Simulation summary

When the V_{O}-V_{O} complex in indium gallium zinc oxide (#10) (Ga and Zn ordered in rows, charge +1, spin 1/2, on the O site with 3 In and 1 Zn at a mean 2.12 Å and the O site with 3 In and 1 Zn at a mean 2.12 Å, about C2h symmetry, nucleus: Zn with 4 O at 1.93 to 2.17 Å, 3.75 Å from the atom with the most spin, mean of 2 alike) is calculated with PBEsol on HSE06 geometries (remark: this charge is never the stable one; the isotropic part lacks core polarization), the ⁶⁷Zn Fermi contact parameter a is 20.9 MHz and the ⁶⁷Zn anisotropic hyperfine constant b (A∥ = a + 2b) is 1.56 MHz.
When S_{O} in wurtzite zinc(II) oxide (charge +1, spin 1/2, about C1 symmetry, nucleus: Zn with 3 O at 1.95 to 1.96 Å and 1 S at 2.26 Å, 2.26 Å from the atom with the most spin) is calculated with DFT-HSE06 (remark: this charge is never the stable one; not fully relaxed; probably depends on the cell's size; sensitive to the k-mesh; the isotropic part lacks core polarization), the ⁶⁷Zn Fermi contact parameter a is -10.2 MHz and the ⁶⁷Zn anisotropic hyperfine constant b (A∥ = a + 2b) is -1.12 MHz.
We ran r2SCAN on HSE06 geometries on the Y_{Al}-Zn_{Al} complex in w-aluminium nitride (charge +1, spin 1, about C1 symmetry, nucleus: Zn with 4 N at 1.93 to 2.19 Å, part of the defect, 1.96 Å from the atom with the most spin) (remark: the isotropic part lacks core polarization) and found that its ⁶⁷Zn Fermi contact parameter a is -40.6 MHz and its ⁶⁷Zn anisotropic hyperfine constant b (A∥ = a + 2b) is 2.05 MHz.
We ran PBEsol on HSE06 geometries on the Al_{Ga}-Zn_{Ga} complex in monoclinic gallia (charge +1, spin 1, on the Ga site with 4 O at a mean 1.84 Å and the Ga site with 6 O at a mean 2.00 Å, about C1 symmetry, nucleus: Zn with 4 O at 1.85 to 2.02 Å, part of the defect, 2.02 Å from the atom with the most spin) (remark: the isotropic part lacks core polarization) and found that its ⁶⁷Zn Fermi contact parameter a is -10.1 MHz and its ⁶⁷Zn anisotropic hyperfine constant b (A∥ = a + 2b) is 1.44 MHz.